Computed values

Formula  System  Functional  Remark  Core-level Ir 4f7/2 binding energy (from the Fermi level, calibrated to one measured line) [eV]  Core-level Ir 4f7/2 binding-energy shift (relative to the substrate's own line) [eV]
bare Ir(111)  surface Ir atom (bonded to 9 Ir, and to I of the adsorbate; level with the adsorbate-free surface's top heavy atom; one of 3 alike) beside reacted HI (split into I (on Ir) and H (on Ir)), coverage 0.98 per nm²  PBEsol ΔSCF on r2SCAN+rVV10 geometries  its lab check passed, but had no case like this; other products may be lower  60.46  -0.35